{"compound": "HfIr5In4", "space_group": "P4/mmm", "method": "PET-OMat-S (machine-learned potential)", "remark": "without LO-TO splitting", "highest optical phonon frequency at Γ [cm-1]": 185}
{"compound": "Ta2MoWCo8", "space_group": "P-4m2", "method": "SevenNet-0 (machine-learned potential)", "remark": "without LO-TO splitting", "highest optical phonon frequency at Γ [cm-1]": 355}